Computed values

Calculations on Al(CH3)3 adsorbed on the Mo (110) facet with rev-vdW-DF2 (remark: some starts fell apart, so it may be short-lived) yield a closest Al(ads)–Mo(surf) contact of 2.69 angstrom, a closest C(ads)–Mo(surf) contact of 2.58 angstrom and a maximum Al–C bond distance in the adsorbate of 2.02 angstrom.